* periodic (111) heterostructure of alternating SrTiO$_3$ and LaScO$_3$ perovskite layers, 1 and 1 cation planes in turn, stress-free: DFT (LDA) (remark: not checked against measurements) energy relative to 0.5 perovskite SrTiO3 + 0.5 perovskite LaScO3 11.9 meV per formula unit
* perovskite SrTiO3 with 4 La for Sr and 4 Sc for Ti in 8 formula units, one quasi-random cell, stress-free: DFT (LDA) (remark: not checked against measurements) energy relative to 0.5 perovskite SrTiO3 + 0.5 perovskite LaScO3 63.1 meV per formula unit